Simulation summary

[r²SCAN+rVV10] Y2Se2S [No. 71]: energy of formation = -2.2 eV per atom
[r²SCAN] tau-boride V2Co21B6: energy of formation = -0.2 eV per atom
[r²SCAN+rVV10] Sc2PBrCl [P3m1]: energy of formation = -2.0 eV per atom
[r²SCAN+rVV10] BaCaSiS4 [No. 11]: energy of formation = -1.9 eV per atom